Within HSE12s, the ordered TiIn0.8Al0.2 (110) surface (P4/mmm) (8.3 Å thick film) (remark: doubtful: it includes the strain energy of another functional's geometry) is found to have a surface energy of 1.6 J/m2.
A Pt_Ge^0 center in Pt5NiGeSi2 (C2) (supercell size: 36 atoms, reference: pure elements) was studied in HSE06 (remark: doubtful: it includes the strain energy of another functional's geometry), where its defect formation energy equals 2.1 eV.
Within HSE06, AlIn2B3P3Sb3 (P31m) is found to have a G_Hill of 56.85 GPa, a polycrystalline Young's modulus (Hill) of 139.4 GPa, an enthalpy of mixing ΔH_mix from the P3m1 end members InBPSb and AlBPSb of -5.121 meV per atom, a Poisson's ratio (Hill) of 0.226, an empirical Vickers hardness estimate of 8.585 GPa and an aggregate compressional wave velocity VP of 5.685 km s⁻¹.
Within r2SCAN, the Ca2YAu2AgIn3 (010) surface (Amm2) (20.3 Å thick film) is found to have a WF of 3.1 eV.
Within PBEsol, TaNbCoSi2 (Imm2) (remark: doubtful: it relaxed to a cell whose proportions differ from the given one's by over 8%) is found to have a mean atomic volume of 14 Å^3/atom.
Within PBEsol, Co10CuNi (Cm) (remark: doubtful: it relaxed to a cell whose proportions differ from the given one's by over 8%) is found to have a reflectance at 589 nm of 71.90 %, a n at 589 nm of 3.060, an extinction coefficient κ (λ = 589 nm) of 5.204, a n at 193 nm of 1.476 and an extinction coefficient κ (λ = 193 nm) of 2.142.
Sr4Ni4Sn2SiGe5 (Cm) was studied in SevenNet-0 (machine-learned potential), where its incompressibility equals 67 GPa.
Within PET-OMat-S (machine-learned potential), Al2Mo3W2 (R-3m) is found to have a stiffness matrix element C44 of 61.68 GPa, a maximum phonon frequency at Γ (simulation cell) of 315.4 cm^-1, an enthalpy of mixing ΔH_mix from the R-3m end members Al2W5 and Al2Mo5 of -31.80 meV per atom, a Poisson's ratio (Hill) of 0.325, an aggregate compressional wave velocity VP of 5.352 km s⁻¹ and a transverse acoustic velocity vT in polycrystalline form of 2.727 km s⁻¹.
YB4 (P4/mbm) was studied in PBEsol, where its a-axis length equals 7.064 Å and its c-axis lattice parameter equals 3.990 Å. Measurements on YB4 (P4/mbm) find a = 7.12, c = 4.04 Å (UB4 type).
Within HSE06+D3, a two-dimensional crystal of TiS2 (P63mc) (5-layer) (remark: doubtful) is found to have a conduction band minimum below the vacuum level of 5.7 eV.
Within LDA, SbSe (Cm) is found to have a computed energy gap of 0.0 eV.
Within AM05, a Cd_Zn center (next to 4 Au and 4 Zn) in ZrAuZn2 (F-43m) (substitution level 1/16) (remark: doubtful: it includes the strain energy of another functional's geometry) is found to have a substitution energy E_sub of 0.2 eV.
Within r2SCAN, a neutral Cs vacancy in Cs2InCl5 (I4mm) (32-atom cell) is found to have a mean radial displacement of the defect's first coordination shell (positive outward) of 0.108 Å and a displacement d_max of the most displaced host atom of 0.153 Å.
LaTaSi3 (P63/mmc) was studied in PET-OMAD-S (machine-learned potential), where its softest optical mode frequency at q = 0 (negative if unstable) equals 83.14 cm^-1.
Within LDA, In substituting for Al in AuAl (Cmcm) (1 in 12) (remark: doubtful) is found to have a DOS near EF (about ±0.4 eV) of 0.264 states/eV per atom.
Pb2SnSTe2 (P-3m1) was studied in SevenNet-l3i5 (machine-learned potential), where its stiffness matrix element C44 equals 32.80 GPa, its Poisson's ratio (Hill) equals 0.283, its aggregate compressional wave velocity VP equals 3.106 km s⁻¹, its transverse acoustic velocity vT in polycrystalline form equals 1.707 km s⁻¹ and its Debye temperature ΘD from the average sound velocity equals 179.1 K.
Within PBEsol, the (100) surface of Cu2Zn3 (Fdd2) (6.5 Å film) (remark: doubtful: the cells may differ in a second way, such as a distortion that only some of them made, so their differences needn't come from the stated change) is found to have a surface energy of 1.1 J/m2.
A Rh_Co center (6-fold site) in YCo4Al (P-6m2) (substitution level 1/24) was studied in PBEsol+DMFT, where its largest long-lived d-shell local moment in the paramagnetic state equals 0.647 μB and its largest unscreened (instantaneous) d-shell local moment equals 1.577 μB.
Within LDA, the ScAlGe (100) surface (C2/m) (16.4 Å thick film) is found to have a WF of 3.6 eV.
the Y2Sc2Ge2N (100) surface (I4/mmm) (10.6 Å thick film) was studied in r2SCAN, where its ⟨dNN⟩ equals 2.467 Å, its z_max − z_min of the slab's atomic positions equals 8.931 Å and its min. internuclear distance equals 2.149 Å.
Sr3SiO (Imma) was studied in vdW-DF, where its CBM effective mass equals 0.12 m0.
Sc8As3PSe4 (R-3m) was studied in LDA, where its DOS near EF (about ±0.4 eV) equals 0.424 states/eV per atom.
Within SG4, the Ba3SiO (001) surface (Pnma) (11.1 Å thick film) (remark: doubtful: it includes the strain energy of another functional's geometry) is found to have a surface energy of 0.5 J/m2.
Within PBEsol+DMFT, a Cu_Hf center in cotunnite HfO2 (Pnma) (with 25% copper) is found to have a largest long-lived d-shell local moment in the paramagnetic state of 0.088 μB and a largest unscreened (instantaneous) d-shell local moment of 0.837 μB.